First-principles data

| crystal | symmetry | functional | remark | E_mix (ref. WS2 and WTe2, both P63/mmc) [meV per atom] |
|---|---|---|---|---|
| W4Te5S3 | #8 | PET-MAD-S 1.6 (machine-learned potential) | doubtful: it includes the strain energy of another functional's geometry | 28.66 |